formula  symmetry  system  theory  remark  result
isolated system of one neutral molybdenum atom and one neutral rhenium atom  -  most stable electronic state found  scalar-relativistic r2SCAN  -  relative energy E_rel of the second-lowest vs. the lowest electronic configuration found at 0.4 Å 0.18 eV; relative energy E_rel of the second-lowest vs. the lowest electronic configuration found at 0.45 Å 0.05 eV; relative energy E_rel of the second-lowest vs. the lowest electronic configuration found at 0.5 Å 0.23 eV; relative energy E_rel of the second-lowest vs. the lowest electronic configuration found at 0.6 Å 0.91 eV; relative energy E_rel of the second-lowest vs. the lowest electronic configuration found at 0.7 Å 0.52 eV; relative energy E_rel of the second-lowest vs. the lowest electronic configuration found at 0.8 Å 0.07 eV
Si–Ge bond cleavage in Si(GeH3)(OH)2-GeH3 (a cluster model of SiGe) by HF2⁻ in aqueous solution  -  no further explicit waters, etchant at 1 mol/L, associative path  LC-ωPBE-D3(BJ)/SMD//B3LYP-D4  this method missed its lab check; with so few waters the separated reactants lie too high, so the etchant seems too reactive  Gibbs free energy of the reactant complex relative to the separated reactants at 25 °C 2.6 kJ/mol; ΔG of TS1 for Si-F bond formation at 25 °C with respect to the separate reactants 43.6 kJ/mol; free-energy difference at 25 °C (first intermediate, an adduct, minus separated reactants) 22.8 kJ/mol; ΔG_TS2 relative to the free reactants (Si-Ge breaking, T = 25 °C) 43.5 kJ/mol; free energy of intermediate 2, with the bond cleaved and a new group on the centre, relative to the isolated reactants at 25 °C 33.2 kJ/mol; Gibbs energy ΔG of transition state 3 (involving 2 hydrogen transfers) at 25 °C referenced to the reactants at infinite separation 28.8 kJ/mol
gas-phase dissociation InMe2I → InMe2 + I  -  -  B2GP-PLYP-D3(BJ)//ωB97X-D3(BJ)  not checked against measurements  dissociation energy at 0 K 3.23 eV
H/Si(001)-(2×1)  -  reaction H* + H* → H2(g) (recombinative desorption; both atoms leave one Ge atom) with both atoms from the first of two neighbouring top atoms that aren't dimerised (GeH-H and GeH-H), surface supercell of 2.36 nm²  ωB97M-V//r2SCAN+rVV10  not checked against measurements  energy of reaction to the separated products 1.13 eV; surface reaction energy excluding product desorption 1.27 eV
YNi2Si2  I4/mmm  -  RPBE + Boltzmann transport  the same calculation in r2SCAN missed its lab check  electron mean free path in the a direction at 295 K, as the ρλ product over the electron-phonon resistivity 5.50 nm; EMFP at 295 K, ∥ c (ρλ product / phonon-limited resistivity) 6.73 nm; λe along a (current-weighted, T = 295 K) 6.62 nm; λe along c (current-weighted, T = 295 K) 7.59 nm
hydroxylated monoclinic HfO2(-111) surface with terminal and bridging OH densities of 2.3 and 2.3 nm⁻², respectively  -  reaction O-H* + O-ZnEt* → (O)2Zn* + C2H6 (later ligand exchange; following O-H* + ZnEt2 → O-ZnEt* + C2H6; the grafted Zn is bonded to one O and one OH of the surface), surface supercell of 1.31 nm²  rev-vdW-DF2//r2SCAN+rVV10  r2SCAN+rVV10 missed its lab check on barriers  Ea 1.73 eV; reverse reaction barrier relative to the adsorbed product state 0.90 eV
reaction AlH3(N(CH3)3)* → AlH2(N(CH3)3)* + H* on Al-terminated θ-CuAl2(001) precovered with 2.2 dmap per nm²  -  1.83 nm² cell, dmap: 1-dimethylamino-2-propoxide  rev-vdW-DF2  this method missed its lab check on clean surfaces' barriers; the saddle has no imaginary mode on a rigid slab; the surface itself rearranges  apparent activation barrier, referenced to the gas-phase reactant -0.40 eV
amorphous Ga-Zn oxide (Ga:Zn = 5:1)  -  Ga atom (bonded to 4 O; 3.17 Å from the defect) at interstitial H (charge +1; as a hydroxyl; nearest metals Ga at 2.4 Å, Zn at 2.4 Å, Ga at 2.6 Å, Ga at 3.1 Å and Ga at 3.2 Å)  r2SCAN  such values missed their lab check; a learned potential made the glass  C_Q (e²qQ/h) of ⁷¹Ga -23.2 MHz; η (EFG) 0.86
vacant O site in freestanding monolayer SnO  -  -  HSE06  such values missed their lab check  E(0/+1) - E_VBM 1.57 eV; E_CBM - E(0/+1) 2.42 eV; Fermi-level position of the +1/0 charge-state transition, with the vacuum level as zero -4.53 eV; E(-1/0) - E_VBM 3.26 eV; E_CBM - E(-1/0) 0.73 eV; Fermi-level position of the 0/-1 charge-state transition, with the vacuum level as zero -2.84 eV
gas-phase dissociation In(EtCp)Me → In(EtCp) + CH3  -  -  B2GP-PLYP-D3(BJ)//ωB97X-D3(BJ)  not checked against measurements  dissociation energy at 0 K 0.14 eV
α-cristobalite SiO2(101) with 4.9 single silanols per nm²  -  reaction O-H* + Si(nPr)(OMe)3 → O-Si(nPr)(OMe)2* + MeOH (first ligand exchange), 1.63 nm² cell  transition-state theory on HSE06-D3(BJ)//r2SCAN+rVV10  r2SCAN+rVV10 missed its lab check on barriers; a higher saddle may lie on the way  common logarithm of the rate constant in s⁻¹ for the adsorbed reactant to cross the barrier at 100 °C -0.5; common logarithm of the rate constant in s⁻¹ for the adsorbed reactant to cross the barrier at 200 °C 2.1; common logarithm of the rate constant in s⁻¹ for the adsorbed reactant to cross the barrier at 300 °C 3.9; common logarithm of the rate constant in s⁻¹ for the adsorbed reactant to cross the barrier at 400 °C 5.1
gaseous CrO2F2  -  name: difluorodioxochromium  binary-encounter-Bethe (BEB) theory on Hartree-Fock orbitals with an ωB97M-V threshold  not checked against measurements; its ionization threshold is unsure; Hartree-Fock's electronic state may differ from DFT's  total EI cross section (15 eV) 0.0966 Å²; total EI cross section (20 eV) 0.668 Å²; total EI cross section (30 eV) 2.74 Å²; total EI cross section (50 eV) 5.08 Å²; total EI cross section (70 eV) 6.12 Å²; total EI cross section (100 eV) 6.69 Å²
near-interface O vacancy in a-Al2O3/β-Ga2O3(-201)  -  layer: amorphous Al2O3, distance from interface 2: 2.6 Å, bonded atoms: 3 Al  HISS  one site in one model; a metastable level in HSE06; includes a wider rearrangement of the stack; not converged with the cell's size; a lower structure may be missing; the same calculation in HSE06 missed its lab check  ε(+2/+1) above the β-Ga2O3 valence band maximum 5.24 eV
the gas-phase reaction SiHMe(OEt)2 + H2O → SiMe(OH)(OEt)2 + H2  -  -  PBE0-D3(BJ)  -  modulus of the imaginary harmonic frequency of the transition structure 1258 cm⁻¹; dTS(O-H), breaking bond 1.183 Å; dTS(Si-H), breaking bond 1.795 Å; d(H-H) of the forming bond in the transition state 1.052 Å; d(Si-O) of the forming bond in the transition state 1.874 Å
*CH3CHC(O)CHCHCHCH → *CH3CHC(O)CHCHCHC + *H over Rh(111)  -  -  optB88-vdW//rev-vdW-DF2  not checked against measurements  surface reaction energy ΔE, each adsorbate in its own cell -0.05 eV
germanium (Ge)  Fd-3m  (111)[11-2] shear at a constant hydrostatic pressure of 8 GPa, other stress components relaxed, stress and strain relative to the hydrostatic state  HSE06 on r2SCAN geometries  not checked against measurements; a rough estimate, from a coarse k-mesh  estimated ideal shear strength (ISS) at the peak strain from r2SCAN 6.45 GPa